r²SCAN gives Sn3Ge [P-4m2, no. 115] an enthalpy of formation of 0.0 eV/atom. HSE06 gives Cd2SiCAs4 [I-4] a calculated band-gap energy of 1.1 eV. r²SCAN+rVV10 gives Ti3Zn3O [Fd-3m] an E_surf for the lowest-energy termination of the most easily formed face of 1.87 J/m^2. RPA on RPBE's orbitals, for r²SCAN's lowest face gives SrZrP2 [R-3m, no. 166] a RPA surface energy of 0.75 J/m^2. r²SCAN gives FeIrO4 [I41md, no. 109] an elongation of the crystal's equilibrium form of 1.15, a flatness of the equilibrium crystal shape of 1, a relative area of the most exposed facet family in the Wulff construction of 38 %, an area-averaged γ of the equilibrium crystal shape (ECS) of 1.37 J/m^2, a 5 nm particle formation energy of -1.066 eV/atom and a sphericity of the Wulff shape of 0.939. the study of adsorption in HSE06+D4 (starting from r²SCAN+rVV10's structures) gives Ga2Te5(100) [I4/m, no. 87] a CO adsorption energy (HSE06+D4) of -0.25 eV. r²SCAN gives Zr8V15O52(AsO4) [R3, no. 146] an enthalpy of formation of -2.8 eV/atom. r²SCAN predicts that ErNiGeSi2 [Cmmm, no. 65] has a ρ of 7.18 g/cm³, a formation energy with respect to competing phases of 19 meV atom⁻¹ and a N(EF) of 0.23 per eV per atom. r²SCANh predicts that CaZn2As2 [P-3m1, no. 164] has an enthalpy of formation of -0.8 eV/atom. a learned potential, harmonic, on a structure that the potential relaxed and DFT didn't predicts that Bi8Rh8O27 [R3m, no. 160] has a minimum optical mode frequency at Γ from a machine-learning force field (MLFF, imaginary modes negative) of -26 cm⁻¹, an ω_max(Γ) (MLIP, no LO-TO splitting) of 700 cm⁻¹, a phonon ω_min over cell-doubling q (ML potential, < 0 if imaginary) of -26 cm⁻¹, an imaginary soft-mode frequency from an ML potential (most negative value, 0 if none) of -26 cm⁻¹ and a highest phonon wavenumber calculated with a machine-learning force field of 702 cm⁻¹. r²SCAN predicts that Zr3Cu4Ge2(11-20) [P-62m, no. 189] (remark: on the Zr2Cu side of (11−20), O next to Zr, H to Cu and Zr) has an activation barrier Ea for H2O(ads) dissociation calculated with the r2SCAN functional of 0.24 eV, an energy of dissociatively adsorbed H2O with adjacent fragments, using the r²SCAN functional of -2.75 eV and a DFT-r2SCAN transition-state energy for bond cleavage in H2O of -0.953 eV. r²SCAN gives Sc4Bi3Te [Cmmm, no. 65] a volume per atom of 27 Å^3/atom. r²SCAN+rVV10 gives the Cl interstitial in Nd3SbTe2 [Immm, no. 71] (remark: 4f moments left out) an E_bind (single Cl interstitial) of 0.87 eV, an excess volume of the cell with one added Cl atom over the pristine cell of 29.2 Å3 and a change in total magnetic moment of the cell on adding one Cl atom of 0.00 μB. r²SCAN gives Ba3Al5 [P63/mmc, no. 194] a shear modulus of 23 GPa and a Young modulus of 57 GPa. r²SCAN+rVV10 predicts that NaCuTe [P63/mmc, no. 194] has a K0 of 39 GPa. r²SCAN gives MgPd2Au [Fm-3m] a ρ of 11.29 g/cm³, a formation energy with respect to competing phases of 40 meV atom⁻¹, an atomization energy per atom of 3.83 eV/atom and a N(EF) of 0.20 per eV per atom. r²SCAN gives Ta4Nb4C3 [P3m1, no. 156] (spin-unpolarized) an enthalpy of formation of -0.4 eV/atom. r²SCAN gives TiNb2B4(112) [Immm, no. 71] a surface energy of 3.1 J/m^2. r²SCAN predicts that PrRh2Sn4 [Pnma, no. 62] (remark: 4f levels left out) has a calculated band-gap energy of 0.0 eV. r²SCAN predicts that perovskite YbMnO3 has an enthalpy of formation of -2.8 eV/atom. r²SCAN, with a core hole gives Sr3As4 [Fdd2, no. 43] (element: As) a site-averaged arsenic 3d5/2 XPS binding energy calculated with a core hole of 40.10 eV and a maximum As 3d5/2 BE difference between sites of 0.85 eV. r²SCAN gives Pr2Zr2O7 [Fd-3m] an enthalpy of formation of -3.7 eV/atom. r²SCAN gives Rh2GeAs [Pmc21] a net magnetization of 0.0 μ_B/atom. r²SCAN gives wolframite-type ScNbO4 [P2/c, no. 13] a self-trapped hole level depth of 1.66 eV, an energy gain upon hole self-trapping of 0.57 eV and a depth of the small hole polaron state localised on oxygen of 1.66 eV.